Calculated properties

## HfNbWO6(AsO4) in P2, #3, carriers: holes
HSE06 with spin-orbit coupling where it matters, at 300 K results
density of states effective mass of holes calculated with the HSE06 hybrid functional: 4.47 m_0

## Cu2MgTiO4 (copper magnesium titanium oxide) in C2/m, #12, temperature: 300
Boltzmann equation in r²SCAN+U results
directionally averaged κ_L at 300 K (BTE, r2SCAN+U): 10.40 W m⁻¹ K⁻¹
κ_lat along the lowest-conductivity axis (T = 300 K, BTE, r²SCAN+U): 6.86 W m⁻¹ K⁻¹
κ_lat anisotropy ratio (max/min) at 300 K from BTE calculations using r2SCAN with a Hubbard U correction: 2.14
average frequency-normalised phonon broadening at 300 K from r2SCAN+U Boltzmann transport calculations: 3.95 %
relative contribution of phonon coherences to the lattice thermal conductivity at 300 K (BTE, r2SCAN+U): 4.57 %

## hafnium oxide (HfO2) in C2/m, #12
r2SCAN results
bulk modulus B_0: 185 GPa
experimental value: HfO2 (PbCl2 type, Pnma): bulk modulus = 340 GPa

## CsCuO (cesium copper oxide) in Pnma, #62
r²SCAN+U results
E_f: -1.14 eV/atom

## BeSi3H6 in P-1, #2
r2SCAN results
average volume per atom: 15.7 Å3/atom

## YGaSi in Cmcm
r2SCAN results
average volume per atom: 19.6 Å3/atom

## MgSc2AlZr2N6 in C2/m, #12
r2SCAN results
E_f: -1.76 eV/atom

## Sn17Ge6 (tin germanide) in I-43m, #217, temperature: 300, bands: hse06, carriers: holes, doping: 19
r²SCAN's bands fitted to HSE06's (with spin-orbit coupling) results
input bandgap (HSE06+SOC): 1.12 eV

## Li2PtH4 (lithium platinum hydride) in I4/mmm, #139
r2SCAN results
average volume per atom: 9.5 Å3/atom

## (21-2) LaSeS surface in P21/c, #14
r2SCAN results
work function Φ: 3.94 eV

## Fe3Co9Si4 (iron cobalt silicide) in Pm-3m, #221
r2SCAN results
shear modulus μ: 119 GPa
Young's modulus: 306 GPa

## V2Mn3Fe4Si3 (vanadium manganese iron silicide) in Imm2, #44
r2SCAN results
magnetic moment per atom: 0.25 μB per atom

## Cd3Zn5Br16 (cadmium zinc bromide) in C2, #5
r2SCAN results
E_f: -1.03 eV/atom

## orthorhombic I titanium dioxide
Meep, on r²SCAN with the gap of HSE06 results
efficiency of one zone of a flat lens at a wavelength of 532 nm: 67 %

## barium diselenide (BaSe2) in C2/c, #15, temperature: 600, bands: hse06, carriers: electrons, doping: 19
r²SCAN's bands fitted to HSE06's (with spin-orbit coupling) results
input bandgap (HSE06+SOC): 1.56 eV

## BaBeSiSe4 in Ama2
r2SCAN results
shear modulus μ: 18 GPa
Young's modulus: 47 GPa